crystal  system  method  remark  result
amorphous In-Ga-Zn-O (In:Ga:Zn = 4:1:1)  O atom (bonded to 3 In and 1 Zn; 3.05 Å from the defect) at an O vacancy with one H 4.1 Å away (charge -1; as H on metal; the missing O was bonded to 3 In and 1 Ga; the metals nearest to the vacant site are In at 1.6 Å, In at 1.7 Å, In at 2.5 Å, In at 3.3 Å and In at 3.4 Å)  HSE06 on r²SCAN geometries  such values missed their lab check; a learned potential made the glass; it may ionize in a larger cell; metals trap two of the electrons, and in HSE06 such forms are almost never as stable as charge +1  ¹⁷O quadrupole coupling C_Q (eQV_zz/h) -2.70 MHz
reaction Ru(CH3)Cp(CO)2* → Ru(cyclo[CCHCHCHCH])(CH3)(CO)2* + H* on Ru(0001) precovered with 1.9 (Cp) per nm²  cell cross-section 1.59 nm^2  RPBE//rev-vdW-DF2  -  energy of the activated complex relative to the reactant in the gas phase 0.67 eV
bare AlN(10-10)  etch step CF4(g) → CF2 (on 1 N) + 2 F (each on 1 Al), with the surface's Al-N formed, and Al-N parted (CF4 breaking its C-F bond), 0.93 nm² cell  r²SCAN+rVV10  crowded by its periodic images; so low a frequency is only rough  TS imaginary frequency (lower bound) 169 cm-1
low-cristobalite SiO₂(101) with 4.9 OCH₃ per square nanometre  etch step (*O)3Si(OCH3) + H2O(g) → (*O)2Si(OCH3)(OH) + *OH (H2O breaking the Si-O back bond), supercell cross-section 1.63 nm²  transition-state theory on HSE06-D3(BJ)//r²SCAN+rVV10  r2SCAN+rVV10 missed its lab check on barriers  log10 of the forward rate per vacant site (s⁻¹) from the gas at a reactant partial pressure of 1 Torr and 25 °C -21.7; log10 of the forward rate per vacant site (s⁻¹) from the gas at a reactant partial pressure of 1 Torr and 250 °C -11.6; log10 of the forward rate per vacant site (s⁻¹) from the gas at a reactant partial pressure of 1 Torr and 600 °C -6.2; log10 of the elementary-step rate constant in s⁻¹ from the adsorbed state at T = 25 °C -17.1; log10 of the elementary-step rate constant in s⁻¹ from the adsorbed state at T = 250 °C -4.7; log10 of the elementary-step rate constant in s⁻¹ from the adsorbed state at T = 600 °C 1.8
fluorine-terminated m-HfO₂(1̄11) with a F surface density of 18.3 nm⁻²  reaction Hf* + 4 F* + PMe3(g) → Hf vacancy + HfF4(PMe3)(g) at a top Hf atom (originally bonded to 6 F; already out on the surface, 6.3 Å from its lattice site), reconstructed surface, 1.31 nm² cell  ωB97M-V//r²SCAN+rVV10  not checked against measurements; the surface has many rebuilt forms, and lower ones may exist; the surface is metastable, as it has a lower form  total reaction energy per atom removed 1.66 eV
Σ99 (771)[1-10] symmetric tilt grain boundary in rock-salt MgO  -  r²SCAN  not checked against measurements; a lower structure may exist; may depend on the cell's size  reversible work of separation into plain, relaxed crystal faces 3.95 J/m^2
Ge-doped InAlP₂ (P4̅m2), 1.56% Ge_P, 3.4×10²⁰ cm⁻³  non-SOC calculation, ordered alloy host at its undoped r2SCAN lattice constants, periodic neutral impurity array  LAK on r²SCAN geometries  not checked against measurements  majority-spin VB edge shift (doped − undoped), lowest split level -0.191 eV; spectral weight (SW) of the lowest-energy majority-spin level arising from VBM splitting 12 %; doping-induced valence-band-edge shift ΔE_v for the second-lowest split component (majority spin) 0.089 eV; majority-spin spectral weight carried by the second-lowest level arising from the splitting of the valence band maximum (VBM) 80 %
cubic Sc₂O₃  Rh replacing Sc, at the 8a Wyckoff position with 6 O nearest neighbours, average distance 2.12 Å  HSE  a charge may not be stable; the carriers may be the host's own; a further charge may be stable  maximum stable charge state 4 e